Crystal  System  Theory  Remark  Result
TiN(111) with θ(O) = 1 at the next N sites and θ(H) = 1/3 on top of the O  reaction Ru(C6H6)(chd) → Ru(C6H6)* + chd (Ru(C6H6)(chd) = (benzene)(1,3-cyclohexadiene)ruthenium), 0.93 nm² cell  rev-vdW-DF2//r2SCAN+rVV10  not checked against measurements  reaction energy between isolated reactants and isolated products 1.48 eV
bare Ru(0001) slab  reaction [C4H9S]* + AlEt3 → Et* + [C4H9S]AlEt2 (AlEt3 = triethylaluminium) at a full inhibitor layer of butanethiol (bound by BuSH → C4H9S* + ½ H2; 5.7 per nm²), less one molecule per cell,, 1.57 nm² cell  optB88-vdW//r2SCAN+rVV10  not checked against measurements  final-state energy with products adsorbed, relative to reactants at infinite separation 0.47 eV; reaction energy between isolated reactants and isolated products 1.34 eV
a-HfO₂ (6.7 OH/nm²)  reaction O-H* + Hf(OiPr)4 → O-Hf(OiPr)3* + iPrOH (Hf(OiPr)4 = tetraisopropoxohafnium) at a full inhibitor layer of (dimethylamino)trimethylsilane (bound by SiMe3(NMe2) + H* → SiC3H9* + C2H7N; 2.5 per nm²), 1.19 nm² cell  optB88-vdW//r2SCAN+rVV10  not checked against measurements; a surface atom is drawn up, over an unknown barrier; one patch of a glass that a learned potential made  final-state energy with products adsorbed, relative to reactants at infinite separation -0.85 eV; reaction energy between isolated reactants and isolated products -0.06 eV
W(110) with a (2×1) overlayer of 0.5 ML O in threefold hollow sites  reaction Ru(tmm)(CO)3 → Ru(CO)3* + tmm* (Ru(tmm)(CO)3 = tricarbonyl(trimethylenemethane)ruthenium), 1.13 nm² cell  optB88-vdW//r2SCAN+rVV10  not checked against measurements  E(adsorbed products) − E(separated reactants), with the surface annealed -1.99 eV
a-SiO₂ (4.1 OH/nm²)  reaction CoCp(CO)2 → Co(C5H5)(CO)* + CO (CoCp(CO)2 = dicarbonyl(cyclopentadienyl)cobalt) at a full inhibitor layer of (dimethylamino)trimethylsilane (bound by SiMe3(NMe2) + H* → SiC3H9* + C2H7N; 2.8 per nm²), less one molecule per cell,, 1.45 nm² cell  rev-vdW-DF2//r2SCAN+rVV10  not checked against measurements; one patch of a glass that a learned potential made; the slab has a lower form  final-state energy with products adsorbed, relative to reactants at infinite separation 1.62 eV; reaction energy between isolated reactants and isolated products 1.63 eV
amorphous-like RuO₂ layer on Ru(0001) with 3.8 surface OH per nm² (modelling Ru's native oxide)  reaction Ru(EtCp)2 → C14H17Ru* + H* (by C-H scission; Ru(EtCp)2 = bis(ethylcyclopentadienyl)ruthenium) at a full inhibitor layer of acetic acid (bound by AcOH + OH* → C2H3O2* + H2O; 3.8 per nm²), 1.57 nm² cell  rev-vdW-DF2//r2SCAN+rVV10  not checked against measurements; its electronic state is in doubt; one patch of a glass that a learned potential made  final-state energy with products adsorbed, relative to reactants at infinite separation 0.14 eV
(110)-oriented silicon terminated with one hydrogen per topmost surface atom  reaction Si-H* + HfCp(NMe2)3 → Si-Hf(C5H5)(NMe2)2* + HNMe2 (HfCp(NMe2)3 = (cyclopentadienyl)tris(dimethylamido)hafnium), 1.25 nm² cell  rev-vdW-DF2//r2SCAN+rVV10  not checked against measurements  reaction energy between isolated reactants and isolated products 0.18 eV
Mo(110) with a (2×1) overlayer of 0.5 ML O in threefold hollow sites  reaction Ru(tmm)(CO)3 → RuC6H6O2* + CO* (Ru(tmm)(CO)3 = tricarbonyl(trimethylenemethane)ruthenium), 1.12 nm² cell  optB88-vdW//r2SCAN+rVV10  not checked against measurements  final-state energy with products adsorbed, relative to reactants at infinite separation -0.88 eV
bare Cu(111) slab  reaction Mo(PhEt)2 → C16H19Mo* + H* (by C-H scission; Mo(PhEt)2 = bis(ethylbenzene)molybdenum), 1.48 nm² cell  optB88-vdW//r2SCAN+rVV10  not checked against measurements; a structure isn't fully relaxed  final-state energy with products adsorbed, relative to reactants at infinite separation -1.23 eV
a-Si₃N₄ with 4.3 NH₂/nm² and 4.3 NH/nm²  reaction [C2H5S2]* + Ru(tmm)(CO)3 → [C2H5S2]Ru(tmm)(CO)2* + CO (Ru(tmm)(CO)3 = tricarbonyl(trimethylenemethane)ruthenium) at a full inhibitor layer of 1,2-ethanedithiol (bound by ethanedithiol + NH2* → C2H5S2* + NH3; 3.4 per nm²), 1.16 nm² cell  optB88-vdW//r2SCAN+rVV10  not checked against measurements; its edge-sharing tetrahedra may be unusually reactive; one patch of a glass that a learned potential made; the reference layer relaxed to a lower form; the slab has a lower form  final-state energy with products adsorbed, relative to reactants at infinite separation -0.01 eV; reaction energy between isolated reactants and isolated products 0.27 eV
a-TiO₂ (4.1 OH/nm²)  reaction [C5H7O2]* + TiCl4 → Cl* + [C5H7O2]TiCl3* at a full inhibitor layer of acetylacetone (enol) (bound by Hacac + OH* → C5H7O2* + H2O; 2.0 per nm²), less one molecule per cell,, 1.46 nm² cell  r2SCAN+rVV10  not checked against measurements; one patch of a glass that a learned potential made  final-state energy with products adsorbed, relative to reactants at infinite separation -0.36 eV
amorphous MoO₃ with 4.1 OH/nm² (model of the native oxide on Mo)  reaction C4H12NSi* + H2O → C4H13NOSi + H* at a full inhibitor layer of bis(dimethylamino)dimethylsilane (bound by SiMe2(NMe2)2 + H* → SiC4H12N* + C2H7N; 2.0 per nm²), 1.46 nm² cell  HSE06-D3(BJ)//r2SCAN+rVV10  r2SCAN+rVV10 missed its lab check on layers' densities and losses; one patch of a glass that a learned potential made  reaction energy between isolated reactants and isolated products 1.03 eV
La₂O₃(0001) (hexagonal, hydroxylated, 10.0 OH/nm²)  reaction O-H* + MoCl5 → O-MoCl4* + HCl at a full inhibitor layer of butanethiol (bound by BuSH + OH* → C4H9S* + H2O; 5.8 per nm²), less one molecule per cell,, 1.20 nm² cell  rev-vdW-DF2//r2SCAN+rVV10  not checked against measurements; the slab has a lower form; the surface has many forms, and lower ones may exist  reaction energy between isolated reactants and isolated products -0.27 eV
wurtzite CoO(0001) with 5.7 bridging OH per nm² (a model of native cobalt oxide)  reaction O-H* + Mo(C6H6)2 → O-Mo(C6H6)(C6H6·H)*, 1.40 nm² cell  optB88-vdW//r2SCAN+rVV10  not checked against measurements; a structure isn't fully relaxed; this method nearly closes the oxide's gap  E(adsorbed products) − E(separated reactants), with the surface annealed -0.42 eV
Si₀.₅Ge₀.₅(100)(2×1) at 1 ML H coverage (one H on each dimer atom)  reaction GeCl4 → GeCl3* + Cl*, 1.22 nm² cell  r2SCAN+rVV10  not checked against measurements; one random arrangement of the alloy; other bonds change too  final-state energy with products adsorbed, relative to reactants at infinite separation -0.65 eV
hydroxylated rutile SnO₂(110), with 4.7 terminal OH and 4.7 bridging OH per nm²  reaction O-H* + RuCp2 → O-Ru(C5H5)* + CpH (RuCp2 = bis(cyclopentadienyl)ruthenium), 1.29 nm² cell  rev-vdW-DF2//r2SCAN+rVV10  not checked against measurements; other bonds change too; sensitive to the slab's thickness  final-state energy with products adsorbed, relative to reactants at infinite separation 0.61 eV; reaction energy between isolated reactants and isolated products 1.87 eV; ΔE_des (gaseous product) 1.26 eV